{"compound": "α-cristobalite SiO2(101) with OSi(CH3)3 and OH surface densities of 2.4 and 2.4 nm⁻², respectively", "system": "band of the symmetric C-H stretch of CH3 bonded to Si (2 modes per cell) at the reacting site before the step O-H* + SiMe3(NMe2) → O-SiMe3* + HNMe2, computational cell 1.6 nm² in area", "method": "rev-vdW-DF2", "remark": "such values missed their lab check in r2SCAN+rVV10; one of several forms of this termination", "intensity-weighted harmonic frequency ΣI_iω_i/ΣI_i [cm-1]": 2933}
{"compound": "β-Si3N4(0001) with 6.0 OH and 6.0 NH per nm²", "system": "band of the bend of OH bonded to Si (mixed with the antisymmetric Si-N stretch of NH bonded to two Si; Si-O stretch of OH bonded to Si; the higher in wavenumber of 2 such; one mode per cell) at the reacting site after the step O-H* + HfCl4 → O-HfCl3* + HCl, 1.5 nm² cell", "method": "r2SCAN+rVV10", "remark": "such values missed their lab check in r2SCAN+rVV10; the product may have lower forms", "harmonic normal-mode frequency [cm-1]": 970}
{"compound": "Ru(0001) (clean)", "system": "band of the antisymmetric W-F stretch of F bonded to Ru and W (the lower in wavenumber of 2 such; one mode per cell) at the reacting site before the step WF5* → WF4* + F* (earlier: WF6 dissociates at its bond to F), computational cell 1.0 nm² in area", "method": "GGA-PBEsol", "remark": "such values missed their lab check in r2SCAN+rVV10", "harmonic normal-mode frequency [cm-1]": 402}
{"compound": "(2×1)-reconstructed Si(100) surface with each dimer capped by one NH2 and one H and all NH2 on the same side of the row", "system": "band of the rock of CH3 bonded to C (mixed with the rock of CH2 bonded to C and N; the lower in wavenumber of 2 such; 2 modes per cell) at the reacting site after the step N-H* + Hf(NEtMe)4 → N-Hf(NEtMe)3* + HNEtMe, computational cell 1.2 nm² in area", "method": "r2SCAN+rVV10", "remark": "the product may have lower forms", "intensity-weighted harmonic frequency ΣI_iω_i/ΣI_i [cm-1]": 789, "harmonic frequency ω of the deuterated analog (D for H) [cm-1]": 583}
{"compound": "a-Al2O3 surface at a coverage of 7.2 OH/nm²", "system": "band of the bend of OH bonded to Al and Hf (one mode per cell) at the reacting site after the step O-H* + HfCl4 → O-HfCl3* + HCl, computational cell 1.1 nm² in area", "method": "r2SCAN+rVV10", "remark": "such values missed their lab check in r2SCAN+rVV10; one small patch, and a learned potential made the glass; other bonds also changed, which the equation doesn't show; the product may have lower forms", "harmonic normal-mode frequency [cm-1]": 863}
{"compound": "Mo(110) (clean)", "system": "band of the umbrella of CH3 bonded to C (mixed with the antisymmetric deformation of CH3 bonded to C; the lower in wavenumber of 2 such; one mode per cell) at the reacting site before the step Et* → CH2=CH2* + H* (earlier: Et is adsorbed alone), computational cell 1.1 nm² in area", "method": "r2SCAN+rVV10", "remark": "such values missed their lab check in r2SCAN+rVV10", "harmonic normal-mode frequency [cm-1]": 1418, "harmonic frequency ω of the deuterated analog (D for H) [cm-1]": 1066}
{"compound": "bare monoclinic HfO2(-111)", "system": "band of the Mo-Cl stretch of Cl bonded to Mo (one mode per cell) at the reacting site after the step MoCl5 → MoCl4* + Cl*, 1.3 nm² cell", "method": "rev-vdW-DF2", "remark": "such values missed their lab check in r2SCAN+rVV10; the product may have lower forms", "harmonic normal-mode frequency [cm-1]": 411}
{"compound": "bare amorphous InGaZnO4", "system": "band of the Ga-O stretch of O bonded to Al and Ga (mixed with the Al-O stretch of O bonded to Al and Ga; one mode per cell) at the reacting site after the step AlMe2* → AlMe* + Me* (earlier: AlMe3 monomer dissociates at its bond to Me), 1.2 nm² cell", "method": "r2SCAN+rVV10", "remark": "such values missed their lab check in r2SCAN+rVV10; one small patch, and a learned potential made the glass; the product may have lower forms", "harmonic normal-mode frequency [cm-1]": 535}
{"compound": "zinc-blende GaAs", "space_group": "F-43m, #216", "system": "arsenic-boron pair (As_Ga–B_Ga), charge +1, Cs symmetry, local vibrational mode: the 2nd highest of 3", "method": "PBEsol at r2SCAN's lattice", "harmonic frequency calculated in the 64-atom host supercell with one k-point [cm-1]": 492}